{"formula": "YbPt3", "sg": "Pm-3m", "case": "(111) surface, 9.3 Å film", "xc": "r2SCAN", "remark": "doubtful", "density of electronic states g(E) within roughly 0.2 eV on either side of the Fermi level [states/eV per atom]": 4.121}
{"formula": "Co3Ni", "sg": "P63/mmc", "xc": "r2SCAN", "density of electronic states g(E) within roughly 0.2 eV on either side of the Fermi level [states/eV per atom]": 0.548, "spin polarization ratio near the Fermi energy [%]": -55.97, "largest local spin magnetic moment μ_spin [Bohr magnetons]": 1.851}
{"formula": "Fe4PdNi5", "sg": "Pmmm", "xc": "r2SCAN", "density of electronic states g(E) within roughly 0.2 eV on either side of the Fermi level [states/eV per atom]": 0.604, "spin polarization ratio near the Fermi energy [%]": -54.78, "largest local spin magnetic moment μ_spin [Bohr magnetons]": 3.001}
{"formula": "Mo3Ru2Ni(11-20) surface", "sg": "P-6m2", "case": "d_slab = 8.2 Å", "xc": "vdW-DF3-opt1", "density of electronic states g(E) within roughly 0.2 eV on either side of the Fermi level [states/eV per atom]": 1.096}